Simulation summary

| compound | case | theory | remark | result |
|---|---|---|---|---|
| unsupported (100) slab of rutile GeO₂ (space group P42/mnm) containing 6 cation layers | (2×2) surface cell of 51 Å², 3 H₂O adsorbed per side | r2SCAN+rVV10 | not checked against measurements | mean surface M–(μ_2-O) bond distance 1.85 Å; average Bader charge of surface O_2c -1.26 e; mean surface M–(μ_3-O) bond distance 1.91 Å; average Bader charge of surface O_3c -1.29 e; average bond length d_avg between surface H₂O and its 1 coordinating cation 2.06 Å; ⟨q_Bader⟩ of μ_1-H₂O at the surface 0.06 e |
| free-standing (101)-oriented film of polar orthorhombic HfO₂ (Pmn21, 6 cation layers thick) | indexed on a 3.4 × 5.1 × 3.8 Å cell, 1 H₂O adsorbed on each face per 26 Å² cell, faces labelled by the as-cut polarization | r2SCAN+rVV10 | not checked against measurements; the film left that phase as it relaxed, and what it became depends on the search | average M–O_2c bond length on the negative polar face 2.00 Å; average partial charge (Bader) of O with cation coordination number 2 at the negative polar surface -1.25 e; average M–O_3c bond length on the negative polar face 2.15 Å; average partial charge (Bader) of O with cation coordination number 3 at the negative polar surface -1.35 e; mean distance from OH to its 2 neighboring cations at the surface with negative polarization charge 2.16 Å; mean Bader charge on OH bonded to 2 cations at the negative polar face -0.68 e |
| Pbcn SnO₂ (001) slab model (α-PbO₂ prototype, 10 cation layers, no substrate) | pristine surface, indexed using lattice parameters 4.7, 5.7 and 5.2 Å | r2SCAN+rVV10 | not checked against measurements | mean surface M–(μ_2-O) bond distance 1.99 Å; average Bader charge of surface O_2c -1.20 e; mean surface M–(μ_3-O) bond distance 2.13 Å; average Bader charge of surface O_3c -1.26 e |